DFT results

With r2SCAN, we obtain for a pair of substitutional Ti and S atoms on the Mo sublattice of Mo (Im-3m) (108-site supercell, pair separation 4.30 Å, lattice-site separation 4.46 Å, 2 common host neighbors) (remark: this method missed its lab check on indium's pairs in Cu and Ag) a binding energy (positive if they attract) of -0.011 eV.
With RPBE on rescaled r²SCAN geometries, we obtain for the pair of off-center substitutional O atoms on Ni sites in NiSi (Pnma) (isostructural with MnP, 96 atomic sites per supercell) (remark: not checked against measurements; may include binding to the vacancy beside O; the two sharing one site, which wasn't tried, may be lower) a binding energy (of the most stable configuration found, positive if they attract) of 1.472 eV.
With RPBE on rescaled r²SCAN geometries, we obtain for interstitial O paired with Cl sitting off-centre in the Ru vacancy in Ru (P6_3/mmc, #194) (96-site supercell, 4.22 Å apart, sharing 1 host neighbour, Cl beside 4 Ru, O beside 4 Ru) (remark: not checked against measurements; may include binding to the vacancy beside Cl; the interaction reaches far, so further shells and periodic images may matter) a binding energy (positive if they attract) of 0.198 eV.